Pt diffusion along the Rh(111)/Ti-terminated TiN(111) coincidence interface, coincidence-site match of 16:13 surface cells, θ = 13.9°, TiN strain -0.4%, -0.4%
functional: r2SCAN
remark: this method missed its lab check; an idealized interface
energy of the substitutional Pt above the most stable state of Pt there: 0.00 eV